When a vacancy of oxygen at the 180-degree domain wall on (100) in polar orthorhombic (Pca21) HfO2 (tetragonal order retained and polar layers in registry across the DW, defect charge +1, site (0.25, 0.75, 0.25) of the nonpolar reference cell, O site coordination 3, 1 defect/51 Å² of DW) is calculated with r²SCAN on r²SCAN+rVV10 geometries (remark: not checked against measurements; the wall slides freely from some places; the fixed cell favours places midway through a step; uncorrected for its images' field, which can attract the wall), the defect-to-DW binding energy (positive means attraction) is 0.211 eV.

When boron substituting for gallium at the 180-degree domain wall on (11-20) in wurtzite GaN (armchair IDB, charge state q = 0, defect coverage of 1 per 114 Å² of domain wall) is calculated with r²SCAN+rVV10 (remark: not checked against measurements), the defect-to-DW binding energy (positive means attraction) is 0.256 eV and the abs(E_domain 1 − E_domain 2) of the defect is 0.000 eV.

When W in place of Hf at the 180° domain wall on (100) in polar orthorhombic (Pca21) HfO2 (with the tetragonal pattern reversed and the polar layers in register, charge +2, defect at (0, 0, 0) of the non-polar parent's cell, one defect per 51 Å² of wall) is calculated with r²SCAN+rVV10 (remark: not checked against measurements; uncorrected for its images' field, which can attract the wall), the defect-to-DW binding energy (positive means attraction) is 0.157 eV and the abs(E_domain 1 − E_domain 2) of the defect is 0.003 eV.

We ran PBEsol on r²SCAN+rVV10 geometries on the Al_Hf–V_O defect pair at a 90° head-to-tail domain wall on the (011) plane of ferroelectric HfO2 (Pca21) (a twin that exchanges b and c, by the operation (a,c,b), charge +1, defect at (0.5, 0, 0.5) and (0.25, -0.25, 0.75) of the non-polar parent's cell, 3-fold O site, one defect per 74 Å² of wall) (remark: not checked against measurements; the periodic cell distorts the wall's potential step; the wall slides freely from some places; uncorrected for its images' field, which can attract the wall) and found that its defect-to-DW binding energy (positive means attraction) is 0.436 eV.

We ran r²SCAN on r²SCAN+rVV10 geometries on Al in place of Zr paired with a vacancy of O at the 180° domain wall on (010) in polar orthorhombic (Pca21) ZrO2 (with the tetragonal pattern kept and the polar layers in register, charge +1, defect at (0, 0, 0) and (0.25, -0.25, -0.25) of the non-polar parent's cell, 3-fold O site, one defect per 54 Å² of wall) (remark: not checked against measurements; the wall slides freely from some places; uncorrected for its images' field, which can attract the wall) and found that its defect-to-DW binding energy (positive means attraction) is 0.315 eV.